| crystal | symmetry | system | functional | result |
|---|---|---|---|---|
| zinc aluminum telluride (ZnAl2Te4) | P-42m | - | DFT-PBEsol | lowest optical phonon at the zone centre (negative if imaginary) 59.26 cm⁻¹; mean lattice thermal conductivity at 300 K 5.715 W/(m K); lattice thermal conductivity across the c axis at 300 K 6.191 W/(m K); lattice thermal conductivity along the c axis at 300 K 4.761 W/(m K); mean lattice thermal conductivity at 300 K with a single isotope of each element 5.904 W/(m K) |
| Y2MgF8 | C2/m | [010] axis strained uniaxially by -1.5% | r2SCAN+D3(BJ)-ATM | lowest optical phonon at the zone centre (negative if imaginary) 113.1 cm⁻¹; mean electronic relative permittivity 2.265; long-wavelength refractive index (mean over directions) 1.505 |